rhombohedral ordered Hf0.75Ti0.25S2 in No. 166 / r2SCAN+rVV10 shifted to the HSE06 gap / refractive index at 589 nm (E ⊥ c): 3.66 / refractive index for 589 nm light polarised parallel to the c-axis: 2.91
Ca3AlN3 in P63/m / r2SCAN / formation energy relative to the convex hull: 70 meV per atom / cohesive energy (E_coh): 4.60 eV per atom / density ρ: 2.81 g cm⁻³ [measured: Ca3AlN3 (monoclinic, P21/c): density 2.993 g/cm³ (single crystal, calculated from X-ray cell)]
monoclinic OsSe2 in No. 12 / r2SCAN+rVV10 shifted to the HSE06 gap / static refractive index n(0): 3.66 / high-frequency relative permittivity: 13.4 / index of refraction at 589 nm: 4.27 / long-wavelength Δn: 0.759 / birefringence at a wavelength of 589 nm: 1.551 / optical absorption edge at 1 μm⁻¹ (direct transitions only): 1.31 eV
Na4Np3ZrS8 in R-3m / r2SCAN / partial DOS of Np 6d states at EF per eV and Np atom: 0.20 / partial DOS of Np 5f states at EF per eV and Np atom: 0.16 / partial DOS of Zr 4d states at EF per eV and Zr atom: 1.09 / partial DOS of S 3p states at EF per eV and S atom: 0.044
tetragonal SrRu2Sb2 in No. 139 / r2SCAN / absolute value of eQV_zz/h at the ruthenium nucleus: 2.54 MHz / highest Ru NQR frequency: 0.761 MHz / electric field gradient Vzz at Sb: 14.9 ×10²¹ V/m² / Sb-site field-gradient asymmetry parameter: 0.00 / absolute value of eQV_zz/h at the antimony nucleus: 196 MHz / highest Sb NQR frequency: 58.7 MHz
cubic ZnSc5S8 in No. 216 / r2SCAN / number of electrons in occupied 3d states per Zn atom: 10 / zinc 3d band centre (filled states only, Fermi level at zero): -8.26 eV / number of electrons in occupied 3d states per Sc atom: 1.6 / number of electrons in occupied 3p states per S atom: 4.9 / sulfur 3p band centre (filled states only, Fermi level at zero): -4.38 eV
orthorhombic Cu2NpRuO8 in No. 65 / r2SCAN+U / net magnetization: 0.08 μ_B/atom
tetragonal SrCu3Si in No. 129 / r2SCAN / L*: 82 / CIELAB a*: -2 / yellowness (b*): 6 / C*: 7
triclinic Tl2CN2 in No. 2 / r2SCAN+rVV10 shifted to the HSE06 gap / static refractive index n(0): 2.60 / high-frequency relative permittivity: 6.78 / index of refraction at 589 nm: 2.95 / long-wavelength Δn: 0.541 / birefringence at a wavelength of 589 nm: 0.739 / optical absorption edge at 1 μm⁻¹ (direct transitions only): 2.60 eV
cubic LaYNiCu in No. 216 / r2SCAN / E_form: -0.18 eV per atom
CaBe2Ge2-type CeIr2Si2 / r2SCAN / density of electronic states at εF: 0.62 per eV per atom
monoclinic CaCuO2 in No. 12 / r2SCAN+U / shortest Cu–O bond length: 1.99 Å / shortest Ca–O bond length: 2.31 Å
rhombohedral Ca4N2ClF in No. 166 / HSE06 / calculated smallest direct band-gap energy Eg,dir: 3.32 eV / calculated band gap with SOC: 3.32 eV
orthorhombic LaGeF in No. 63 / r2SCAN / reflectivity at 450 nm: 34 % / reflectivity at 550 nm: 42 % / reflectivity at 633 nm: 41 % / reflectivity at 650 nm: 40 %
monoclinic SrIrAl11 in No. 12 / r2SCAN / average Bader volume of Sr: 17.9 Å3 / average Bader volume of Ir: 38.4 Å3 / average Bader volume of Al: 15.3 Å3
monoclinic Ho2O3 / r2SCAN / electron effective mass at 17° from [10−1]: 0.79 m_e / electron mass parallel to the b-axis: 1.2 m_e / electron effective mass at 10° from [101]: 1.5 m_e